| Crystal | Space group | System | Method | Remark | Result |
|---|---|---|---|---|---|
| AgBi5Nb4O18(010) slab | No. 8 | - | band alignment in G0W0 (on r²SCAN's bands) | from the mean of two faces 1.6 eV apart | E_vac − E_VBM at the G0W0 level 6.62 eV; depth of the G0W0 conduction band minimum below the vacuum level at the most stable surface 2.93 eV |
| Zr2TiN | Immm | (100) surface | the study of a molecule's splitting in DFT (r²SCAN, on a path from the gas that only a learned potential relaxed) | on (100) | r2SCAN E_act for surface dissociation of H2O (gas-phase initial state) 0.00 eV |
| CoRu6Ga | No. 123 | - | r²SCAN | - | bulk modulus 276 GPa |
| orthorhombic zinc tin nitride | No. 33 | - | r²SCAN | - | ρ_calc 6.54 g/cc; signed distance to the hull of all other phases (positive above) -71 meV/atom; cohesive energy of the solid 3.67 eV atom⁻¹ |
| Cu2ZrSn | No. 225 | - | r²SCAN | - | shear elastic modulus 28 GPa; elastic modulus (E) 79 GPa |
| LaPtSn2 | No. 71 | - | r²SCAN | - | ρ_calc 9.50 g/cc; signed distance to the hull of all other phases (positive above) -6 meV/atom; cohesive energy of the solid 4.96 eV atom⁻¹; total DOS at the Fermi energy 0.38 per eV per atom |
| Ga15CrSi16O48(111) slab | No. 8 | - | r²SCAN | - | surface energy 1.20 J m⁻² |
| Zn2SnO4 (dizinc stannate) | No. 62 | (011)-oriented surface | r²SCAN | - | surface energy 0.78 J m⁻² |
| Cs2MnAs2 | No. 72 | - | r²SCAN | - | ρ_calc 4.26 g/cc; signed distance to the hull of all other phases (positive above) 91 meV/atom; cohesive energy of the solid 2.61 eV atom⁻¹; total DOS at the Fermi energy 0.43 per eV per atom |
| Sc4In2O9 | No. 165 | neutral vacancy on the O sublattice | r²SCAN | - | net moment change per monovacancy (ΔM_vac) 0.00 Bohr magnetons |
| Nb2Cu3Ga(10-10) slab | No. 194 | - | r²SCAN | - | surface energy 2.08 J m⁻² |
| KAg2SbS4 | No. 154 | - | r²SCAN+rVV10 | - | magnetic moment 0.00 μB per atom |
| RuIr5 | Cmmm | (131) surface | the study of adsorption in BEEF-vdW (on RPBE's structures) | - | BEEF-vdW ensemble spread of the H* binding energy 0.09 eV; BEEF-vdW ensemble spread of the S* binding energy 0.22 eV; Bayesian error estimate (BEEF-vdW) for the difference in hydrogen and sulfur adsorption energies 0.16 eV |
| YOsB4(120) slab | No. 55 | - | r²SCAN+rVV10 | - | surface energy 3.02 J m⁻² |
| NaBa15Sn8Te24 | P1 | - | HSEsol | - | magnetic moment 0.00 μB per atom |
| CoTh3Te2(101) slab | No. 63 | - | r²SCAN | - | surface energy 0.84 J m⁻² |
| KLiBi2S4 | No. 166 | - | r²SCAN+rVV10 | - | shear elastic modulus 25 GPa; elastic modulus (E) 64 GPa |
| Sr2GaN | Cmcm | (150) surface | r²SCAN | - | surface energy 0.47 J m⁻² |
| RbAg2SbS4 | No. 154 | - | r²SCAN+rVV10 | - | computed energy gap 1.03 eV |
| Ti5In2 | No. 11 | - | r²SCAN | - | formation energy -0.20 eV atom⁻¹ |
| Tm2TeS2 | Immm | start: r²SCAN | GW (G₀W₀@r²SCAN) | 4f levels left out | computed energy gap 3.07 eV |
| Mg3MoO6 | R3 | - | HSE06 with spin-orbit coupling | - | difference between the direct and fundamental band gaps (HSE06+SOC) 0.16 eV; spin–orbit lowering of the HSE06 gap Eg 0.03 eV |
| MnCo4Ge6 | No. 121 | - | r²SCAN | - | ρ_calc 7.61 g/cc; signed distance to the hull of all other phases (positive above) 66 meV/atom; cohesive energy of the solid 4.20 eV atom⁻¹; total DOS at the Fermi energy 0.28 per eV per atom |
| HgIn4P4S | No. 160 | - | r²SCAN | - | bulk modulus 66 GPa |
| MgZn3O4 | Cm | - | r²SCAN | - | ρ_calc 5.00 g/cc; signed distance to the hull of all other phases (positive above) 25 meV/atom; cohesive energy of the solid 4.13 eV atom⁻¹ |
| YCoAl2 | Cmcm | - | r²SCAN | - | rms electron velocity at the Fermi level 3.46 10⁵ m/s |
| LaAu(102) slab | No. 62 | - | r²SCAN | - | work function 2.91 eV |
| BiSe2 (bismuth diselenide) | No. 12 | - | HSE | - | computed smallest direct gap 1.30 eV; computed band gap with SOC 0.70 eV |
| Ti4Ga2AlGe5 | No. 119 | neutral vacancy on the Ti sublattice, under titanium-rich conditions | r²SCAN | - | E_form 2.56 eV |
| La4Ti5Si4O22 | No. 12 | - | r²SCAN+U | - | ρ_calc 4.89 g/cc; signed distance to the hull of all other phases (positive above) -17 meV/atom |
| MgHg4Se5 | No. 82 | - | r²SCAN+rVV10 | - | volume 28.4 Å3/atom |
| CdGa2GeN4 | I-42m | - | r²SCAN | - | high-frequency dielectric constant ε∞ (r2SCAN) 5.99 |